First-principles data

MgS (space group No. 194), in the unit cell of MgSe | mBJ | computed E_gap: 3.82 eV
Zn3Cd3S4Se2 (space group No. 156) | hybrid DFT (HSE06) | enthalpy of formation: -0.81 eV/atom
CuLaMgP2 (space group No. 156) | PBEsol+D3(BJ) | enthalpy of formation: -0.87 eV/atom
NiMg2O3 (space group No. 71), uniaxial ε_[100] = -1.5%, ε⊥ = 0 | hybrid DFT (HSE06) | maximum zone-centre phonon frequency ω_max of the modelled cell: 590.9 cm^-1 | maximum site-projected spin moment: 1.714 μ_B | strain energy: 2.365 meV atom⁻¹ | uniaxial stress (tension positive): -5.590 GPa